First-principles data

formula  space group  case  theory  result
CrCo5  Amm2  -  PBEsol+DMFT  largest lasting moment of a d shell in the paramagnet 0.458 μB; largest instantaneous moment of a d shell 2.048 μB; mass enhancement of the quasiparticles 1.687
NiCo$_3$Ti$_2$  #166  Sc$_{Ti}$ center, 1 in 8  PBEsol+DMFT  largest lasting moment of a d shell in the paramagnet 0.377 μB; largest instantaneous moment of a d shell 1.645 μB
TaWCo4  P63mc  -  PBEsol+DMFT  largest lasting moment of a d shell in the paramagnet 0.288 μB; largest instantaneous moment of a d shell 1.494 μB; mass enhancement of the quasiparticles 1.344
IrFe$_3$  #225  Mn$_{Fe}$ center (next to 8 Fe), 1 in 24  PBEsol+DMFT  largest lasting moment of a d shell in the paramagnet 3.280 μB; largest instantaneous moment of a d shell 3.528 μB